DFT results

| Compound | Space group | Theory | V/N [A^3/atom] |
|---|---|---|---|
| HfOsP | P-62m | DFT-r2SCAN | 15 |
| HfTiInN | P-3m1 | DFT-r2SCAN | 16 |